First-principles data

Formula & Symmetry & Case & Functional & Result \\
\hline
BiSb$_{3}$Te$_{6}$ & Pm & atomically thin sheet, number of layers: 1 & rev-vdW-DF2 & ΔE$_{f}$ -0.08 eV/atom \\
Hf$_{2}$V$_{3}$Rh & R-3m & neutral vanadium-on-hafnium antisite, 24-atom supercell, elemental reference states & PET-OMat-S (machine-learned potential) & formation energy 1.12 eV \\